{"compound": "MoSiC2", "space_group": "P3m1", "method": "GGA-PBEsol", "lattice constant a [Å]": 3.100, "lattice constant c [Å]": 16.47, "density [g/cm³]": 5.384, "mean distance to the nearest neighbour [Å]": 1.917}
{"compound": "Pb₂TlCsF₆", "space_group": "R3", "system": "(0001) in-plane biaxial strain of +0.5%", "method": "GGA-PBE", "lattice constant a [Å]": 6.932, "lattice constant c [Å]": 16.29, "density [g/cm³]": 6.360, "mean distance to the nearest neighbour [Å]": 2.504, "shortest distance from Cs to its first shell of neighbours [Å]": 3.057, "longest distance from Cs to its first shell of neighbours [Å]": 3.184}